DFT results

Ga₃Al₂BP₆ (space group Pmm2, No. 25)
functional: r²SCAN
remark: without LO-TO splitting
maximum zone-center phonon frequency (no LO-TO splitting): 633 cm-1

BiSnIn₂Pd (space group P3m1, No. 156)
functional: HSE06
remark: without LO-TO splitting
maximum zone-center phonon frequency (no LO-TO splitting): 150 cm-1

rhombohedral vanadium(III) oxide, uniaxial strain ∥ [0001]: +2.4%
functional: r²SCAN
remark: without LO-TO splitting
maximum zone-center phonon frequency (no LO-TO splitting): 555 cm-1

SnB₂TiS₆ (space group R3̄, No. 148), (0001) biaxial strain, ε = +1%
functional: GGA-PBEsol
remark: without LO-TO splitting
maximum zone-center phonon frequency (no LO-TO splitting): 805 cm-1